At the PBEsol level, Pt<sub>3</sub>AuZn<sub>4</sub> (No. 123) (uniaxially strained by +0.5% along [100]) shows a DOS within ~0.2 eV of E<sub>F</sub> of 0.244 states/eV per atom, an elastic strain energy of 0.120 meV atom⁻¹ and a stress along the uniaxial loading direction (positive for tension) of 0.684 GPa.